DFT results

[rev-vdW-DF2] SrWON2 (space group P31): magnetic moment per atom = 0.0 Bohr magnetons per atom
[DFT-r2SCAN] orthorhombic CsSnSb (space group Pnma): bulk modulus B0 = 9 GPa
[r2SCAN+rVV10] TlCuSe4 (space group Pna21): atomic volume = 25 Å³ per atom
[r2SCAN's bands fitted to HSE06's (with spin-orbit coupling)] monoclinic divanadium pentoxide (space group Cc), temperature: 900, bands: hse06, carriers: electrons, doping: 19: HSE06+SOC band gap of the bands used = 2.96 eV
[DFT-HSE06] monoclinic K6GeO4(SO4) (space group P2_1): calculated direct band gap = 4.67 eV, volumetric mass density = 2.72 g/cm^3, ΔE vs. competing phases = 11 meV per atom
[DFT-r2SCAN] monoclinic RbMoF4 (space group P2_1/c): shear modulus = 11 GPa, elastic modulus = 31 GPa
[isotropic Eliashberg theory in r2SCAN] tetragonal TiNbAl2 (space group P4/mmm), spin-orbit: if heavy: r2SCAN-based isotropic Migdal–Eliashberg critical temperature corrected for spin-orbit interaction where applicable = 1.2 K
[Eliashberg theory (on r2SCAN's linear response, with PBEsol's spin-orbit correction)] TiTe3 (space group P21/m): λ × mean-squared phonon energy from r2SCAN (SOC correction included, if any) = 114 meV², r2SCAN logarithmically averaged phonon energy ħω_log, with the spin-orbit coupling correction if any = 8.9 meV
[DFT-r2SCAN] rhombohedral ordered Ga0.5Al0.5N (space group R3m), (11-20) slab: ionization energy = 5.8 eV
[DFT-HSE06] orthorhombic Ti3TaFe2NiIrAs4 (space group Pmm2): calculated direct band gap = 1.42 eV
[G0W0 with spin-orbit coupling] tetragonal ZnBeSe2 (space group P-4m2): calculated E_gap = 3.9 eV
[DD-r2SCANH with spin-orbit coupling] ZrGeO4 (space group I41/a): DD-r2SCANH minimum direct gap minus fundamental gap = 0.16 eV